Calculated properties

1. Cs₄Rb₂BiAs (P6̄m2, No. 187): r²SCAN+rVV10 5p orbital population per Cs atom (occupied states) 6.0, centre of gravity of the occupied Cs 5p states with respect to the top of the valence band -10.06 eV, 4p orbital population per Rb atom (occupied states) 6.0, centre of gravity of the occupied Rb 4p states with respect to the top of the valence band -12.39 eV, 6s orbital population per Bi atom (occupied states) 1.8, centre of gravity of the occupied Bi 6s states with respect to the top of the valence band -8.96 eV
2. La₂NCl (R3̄m, No. 166): DFT-r2SCAN 5d orbital population per La atom (occupied states) 1.8, E_F-referenced center of mass of the occupied La 5d partial DOS -2.54 eV, 4f orbital population per La atom (occupied states) 0.2, E_F-referenced center of mass of the occupied La 4f partial DOS -2.45 eV, 2p orbital population per N atom (occupied states) 3.9, E_F-referenced center of mass of the occupied N 2p partial DOS -3.50 eV
3. AgZn₂GaAl (P2₁/m, No. 11): DFT-r2SCAN 4d orbital population per Ag atom (occupied states) 9.8, E_F-referenced center of mass of the occupied Ag 4d partial DOS -5.48 eV, 3d orbital population per Zn atom (occupied states) 10, E_F-referenced center of mass of the occupied Zn 3d partial DOS -7.90 eV, 4s orbital population per Ga atom (occupied states) 1.3, E_F-referenced center of mass of the occupied Ga 4s partial DOS -6.66 eV
4. Ti₂Mo₁₃ (P1̄, No. 2): DFT-r2SCAN 3d orbital population per Ti atom (occupied states) 2.8, E_F-referenced center of mass of the occupied Ti 3d partial DOS -1.81 eV, 4d orbital population per Mo atom (occupied states) 5.2, E_F-referenced center of mass of the occupied Mo 4d partial DOS -2.63 eV
5. Cu₅CrCl₁₂ (C2/m, No. 12): r²SCAN+U+rVV10 3d orbital population per Cu atom (occupied states) 9.5, centre of gravity of the occupied Cu 3d states with respect to the top of the valence band -3.88 eV, 3d orbital population per Cr atom (occupied states) 4.5, centre of gravity of the occupied Cr 3d states with respect to the top of the valence band -3.57 eV, 3p orbital population per Cl atom (occupied states) 5.5, centre of gravity of the occupied Cl 3p states with respect to the top of the valence band -3.57 eV
6. AgInCr₂O₈·2H₂O (P1̄, No. 2): DFT-r2SCAN 3d orbital population per Cr atom (occupied states) 3.9, centre of gravity of the occupied Cr 3d states with respect to the top of the valence band -4.70 eV, 2p orbital population per O atom (occupied states) 4.8, centre of gravity of the occupied O 2p states with respect to the top of the valence band -3.49 eV, 1s orbital population per H atom (occupied states) 0.3, centre of gravity of the occupied H 1s states with respect to the top of the valence band -8.35 eV
7. MnRhTiSe₄ (Cm, No. 8): DFT-r2SCAN 3d orbital population per Mn atom (occupied states) 5.4, E_F-referenced center of mass of the occupied Mn 3d partial DOS -3.65 eV, 4d orbital population per Rh atom (occupied states) 8.0, E_F-referenced center of mass of the occupied Rh 4d partial DOS -3.13 eV, 3d orbital population per Ti atom (occupied states) 2.8, E_F-referenced center of mass of the occupied Ti 3d partial DOS -3.07 eV
8. CaNi₄SbP₂ (P4/mmm, No. 123): DFT-r2SCAN 3p orbital population per P atom (occupied states) 4.0, E_F-referenced center of mass of the occupied P 3p partial DOS -4.73 eV